formula & space group & system & experiment & theory & remark & result \\
\hline
beta-beryllia & - & +1% strain applied along the [110] axis & unstrained BeO (P63mc): band gap = 10.6 eV & HSE & - & calculated direct band gap 9.158 eV; strain-induced change in total energy 0.795 meV/atom; uniaxial stress (tension positive) 3.605 GPa \\
CaLaPd & Cmcm, #63 & - & - & GGA-PBEsol & - & volume per atom 30 Å³/atom \\
rhombohedral BaGeTe2 & R-3m & - & - & rSCAN & doubtful: it includes the strain energy of another functional's geometry & heat of formation -0.9 eV atom⁻¹ \\
ordered AlP$_{0.6}$As$_{0.4}$ & R3m, #160 & - & - & GGA-PBEsol & - & C$_{13}$ 43.08 GPa; C$_{33}$ 155.9 GPa; C$_{44}$ 37.88 GPa; ν$_{H}$ 0.273; Vickers hardness H$_{V}$ from an empirical formula 6.516 GPa; longitudinal sound velocity v$_{l}$ (polycrystalline) 6.872 km/s \\